Calculated properties

Crystal	Symmetry	Case	Method	Remark	Result
Y3Ga5TiO14	P321, #150	mobile electrons	HSE06 with spin–orbit coupling	-	Seebeck coefficient at 600 K (doping 1e+18 per cm³) -712 μV/K; Seebeck coefficient at 600 K (doping 1e+19 per cm³) -513 μV/K; Seebeck coefficient at 600 K (doping 1e+20 per cm³) -314 μV/K; Seebeck coefficient at 600 K (doping 1e+21 per cm³) -110 μV/K
Cd2Ta2O7	Fd-3m	electrons	HSE06 with spin–orbit coupling	-	Seebeck coefficient at 600 K (doping 1e+18 per cm³) -450 μV/K; Seebeck coefficient at 600 K (doping 1e+19 per cm³) -256 μV/K; Seebeck coefficient at 600 K (doping 1e+20 per cm³) -96 μV/K
Ca3Cu2Zn2P4	P-3m1, #164	free holes	HSE06 with spin–orbit coupling	-	Seebeck coefficient at 600 K (doping 1e+18 per cm³) 501 μV/K; Seebeck coefficient at 600 K (doping 1e+19 per cm³) 316 μV/K; Seebeck coefficient at 600 K (doping 1e+20 per cm³) 129 μV/K
Sr2Ca2P2O	I4/mmm, #139	mobile electrons	HSE06 with spin–orbit coupling	-	Seebeck coefficient at 600 K (doping 1e+18 per cm³) -452 μV/K; Seebeck coefficient at 600 K (doping 1e+19 per cm³) -258 μV/K; Seebeck coefficient at 600 K (doping 1e+20 per cm³) -98 μV/K
La2O2(O2)	C2/m, #12	free holes	r2SCAN with spin–orbit coupling	-	Seebeck coefficient at 600 K (doping 1e+18 per cm³) 799 μV/K; Seebeck coefficient at 600 K (doping 1e+19 per cm³) 601 μV/K; Seebeck coefficient at 600 K (doping 1e+20 per cm³) 404 μV/K; Seebeck coefficient at 600 K (doping 1e+21 per cm³) 219 μV/K
Cu2ZrTeS2	C2/m, #12	mobile electrons	HSE06 with spin–orbit coupling	-	Seebeck coefficient at 600 K (doping 1e+18 per cm³) -540 μV/K; Seebeck coefficient at 600 K (doping 1e+19 per cm³) -368 μV/K; Seebeck coefficient at 600 K (doping 1e+20 per cm³) -182 μV/K; Seebeck coefficient at 600 K (doping 1e+21 per cm³) -35 μV/K
BWO (Bi2WO6)	Aea2, #41	free holes	HSE06 with spin–orbit coupling	-	Seebeck coefficient at 600 K (doping 1e+18 per cm³) 798 μV/K; Seebeck coefficient at 600 K (doping 1e+19 per cm³) 600 μV/K; Seebeck coefficient at 600 K (doping 1e+20 per cm³) 402 μV/K; Seebeck coefficient at 600 K (doping 1e+21 per cm³) 204 μV/K
Zr3SiO8	I-42m, #121	mobile electrons	HSE06 with spin–orbit coupling	-	Seebeck coefficient at 600 K (doping 1e+18 per cm³) -758 μV/K; Seebeck coefficient at 600 K (doping 1e+19 per cm³) -560 μV/K; Seebeck coefficient at 600 K (doping 1e+20 per cm³) -364 μV/K; Seebeck coefficient at 600 K (doping 1e+21 per cm³) -185 μV/K
AlB2-type magnesium diboride	-	mobile electrons	r2SCAN with spin–orbit coupling	The undoped crystal's own electrons and holes change the coefficient by 10 μV/K or more up to 10²¹ per cm³ at 300 K, up to 10²¹ at 600 K and up to 10²¹ at 900 K, and the second set's often at heavier doping and lower temperature too. Those values, of which some even have their sign reversed, hang on the overlap, and on giving electrons and holes the same relaxation time. r2SCAN can close a real gap. HSE06 gives these bands no gap	Seebeck coefficient at 600 K (doping 1e+18 per cm³) 5 μV/K; Seebeck coefficient at 600 K (doping 1e+19 per cm³) 5 μV/K; Seebeck coefficient at 600 K (doping 1e+20 per cm³) 5 μV/K; Seebeck coefficient at 600 K (doping 1e+21 per cm³) 6 μV/K
dithallium tritelluride (Tl2Te3)	C2/c, #15	free holes	HSE06 with spin–orbit coupling	-	Seebeck coefficient at 600 K (doping 1e+18 per cm³) 597 μV/K; Seebeck coefficient at 600 K (doping 1e+19 per cm³) 416 μV/K; Seebeck coefficient at 600 K (doping 1e+20 per cm³) 237 μV/K; Seebeck coefficient at 600 K (doping 1e+21 per cm³) 98 μV/K
AgAl5Se8	P-42m, #111	mobile electrons	r2SCAN with spin–orbit coupling	-	Seebeck coefficient at 600 K (doping 1e+18 per cm³) -516 μV/K; Seebeck coefficient at 600 K (doping 1e+19 per cm³) -328 μV/K; Seebeck coefficient at 600 K (doping 1e+20 per cm³) -175 μV/K; Seebeck coefficient at 600 K (doping 1e+21 per cm³) -78 μV/K
lead zirconate titanate 50/50 (Pb2ZrTiO6)	Cm, #8	free holes	r2SCAN with spin–orbit coupling	-	Seebeck coefficient at 600 K (doping 1e+18 per cm³) 568 μV/K; Seebeck coefficient at 600 K (doping 1e+19 per cm³) 372 μV/K; Seebeck coefficient at 600 K (doping 1e+20 per cm³) 201 μV/K; Seebeck coefficient at 600 K (doping 1e+21 per cm³) 109 μV/K
Rb2AgPS4	P-1, #2	free holes	HSE06 with spin–orbit coupling	-	Seebeck coefficient at 600 K (doping 1e+18 per cm³) 743 μV/K; Seebeck coefficient at 600 K (doping 1e+19 per cm³) 545 μV/K; Seebeck coefficient at 600 K (doping 1e+20 per cm³) 347 μV/K; Seebeck coefficient at 600 K (doping 1e+21 per cm³) 156 μV/K
tetragonal silicon(IV) sulfide	-	mobile electrons	r2SCAN with spin–orbit coupling	-	Seebeck coefficient at 600 K (doping 1e+18 per cm³) -566 μV/K; Seebeck coefficient at 600 K (doping 1e+19 per cm³) -373 μV/K; Seebeck coefficient at 600 K (doping 1e+20 per cm³) -210 μV/K; Seebeck coefficient at 600 K (doping 1e+21 per cm³) -98 μV/K
SrB6	Pm-3m	holes	r2SCAN with spin–orbit coupling	The undoped crystal's own electrons and holes change the coefficient by 10 μV/K or more up to 10¹⁹ per cm³ at 300 K, up to 10²⁰ at 600 K and up to 10²⁰ at 900 K, and the second set's often at heavier doping and lower temperature too. Those values hang on the gap, and on giving electrons and holes the same relaxation time. r2SCAN usually makes a gap too narrow. HSE06 gives these bands a gap of 0.41 eV	Seebeck coefficient at 600 K (doping 1e+18 per cm³) 13 μV/K; Seebeck coefficient at 600 K (doping 1e+19 per cm³) 37 μV/K; Seebeck coefficient at 600 K (doping 1e+20 per cm³) 148 μV/K; Seebeck coefficient at 600 K (doping 1e+21 per cm³) 74 μV/K
Cs3As2Cl9	P-3m1, #164	mobile electrons	r2SCAN with spin–orbit coupling	-	Seebeck coefficient at 600 K (doping 1e+18 per cm³) -675 μV/K; Seebeck coefficient at 600 K (doping 1e+19 per cm³) -477 μV/K; Seebeck coefficient at 600 K (doping 1e+20 per cm³) -280 μV/K; Seebeck coefficient at 600 K (doping 1e+21 per cm³) -95 μV/K
xenotime holmium orthophosphate	-	free holes	DFT-HSE06	-	Seebeck coefficient at 600 K (doping 1e+18 per cm³) 811 μV/K; Seebeck coefficient at 600 K (doping 1e+19 per cm³) 613 μV/K; Seebeck coefficient at 600 K (doping 1e+20 per cm³) 416 μV/K; Seebeck coefficient at 600 K (doping 1e+21 per cm³) 236 μV/K
Y2ScIn3Se6	C2/m, #12	mobile electrons	r2SCAN with spin–orbit coupling	The undoped crystal's own electrons and holes change the coefficient by 10 μV/K or more up to 10¹⁸ per cm³ at 600 K and up to 10¹⁹ at 900 K, and the second set's often at heavier doping and lower temperature too. Those values, of which some even have their sign reversed, hang on the gap, and on giving electrons and holes the same relaxation time. r2SCAN usually makes a gap too narrow. HSE06 gives these bands a gap of 0.95 eV	Seebeck coefficient at 600 K (doping 1e+18 per cm³) -624 μV/K; Seebeck coefficient at 600 K (doping 1e+19 per cm³) -526 μV/K; Seebeck coefficient at 600 K (doping 1e+20 per cm³) -329 μV/K; Seebeck coefficient at 600 K (doping 1e+21 per cm³) -138 μV/K
Ba2BiTaO6	R-3, #148	mobile electrons	r2SCAN with spin–orbit coupling	-	Seebeck coefficient at 600 K (doping 1e+18 per cm³) -623 μV/K; Seebeck coefficient at 600 K (doping 1e+19 per cm³) -426 μV/K; Seebeck coefficient at 600 K (doping 1e+20 per cm³) -238 μV/K; Seebeck coefficient at 600 K (doping 1e+21 per cm³) -95 μV/K
BaAl4O7	C2/c, #15	mobile electrons	r2SCAN with spin–orbit coupling	-	Seebeck coefficient at 600 K (doping 1e+18 per cm³) -476 μV/K; Seebeck coefficient at 600 K (doping 1e+19 per cm³) -281 μV/K; Seebeck coefficient at 600 K (doping 1e+20 per cm³) -112 μV/K
Li2ZnGeS4	Pc, #7	free holes	HSE06 with spin–orbit coupling	-	Seebeck coefficient at 600 K (doping 1e+18 per cm³) 672 μV/K; Seebeck coefficient at 600 K (doping 1e+19 per cm³) 475 μV/K; Seebeck coefficient at 600 K (doping 1e+20 per cm³) 286 μV/K; Seebeck coefficient at 600 K (doping 1e+21 per cm³) 128 μV/K
CsK2Ho(PO4)2	P-3m1, #164	mobile electrons	r2SCAN with spin–orbit coupling	-	Seebeck coefficient at 600 K (doping 1e+18 per cm³) -494 μV/K; Seebeck coefficient at 600 K (doping 1e+19 per cm³) -299 μV/K; Seebeck coefficient at 600 K (doping 1e+20 per cm³) -133 μV/K; Seebeck coefficient at 600 K (doping 1e+21 per cm³) -49 μV/K
Ba2AgSi3	Fddd, #70	free holes	r2SCAN with spin–orbit coupling	The undoped crystal's own electrons and holes change the coefficient by 10 μV/K or more up to 10¹⁹ per cm³ at 300 K, up to 10²⁰ at 600 K and up to 10²¹ at 900 K, and the second set's often at heavier doping and lower temperature too. Those values, of which some even have their sign reversed, hang on the gap, and on giving electrons and holes the same relaxation time. r2SCAN usually makes a gap too narrow. HSE06 gives these bands a gap of 0.17 eV	Seebeck coefficient at 600 K (doping 1e+18 per cm³) -51 μV/K; Seebeck coefficient at 600 K (doping 1e+19 per cm³) -39 μV/K; Seebeck coefficient at 600 K (doping 1e+20 per cm³) 73 μV/K; Seebeck coefficient at 600 K (doping 1e+21 per cm³) 90 μV/K
CaHfO3	R-3c	holes	r2SCAN with spin–orbit coupling	-	Seebeck coefficient at 600 K (doping 1e+18 per cm³) 697 μV/K; Seebeck coefficient at 600 K (doping 1e+19 per cm³) 501 μV/K; Seebeck coefficient at 600 K (doping 1e+20 per cm³) 319 μV/K; Seebeck coefficient at 600 K (doping 1e+21 per cm³) 197 μV/K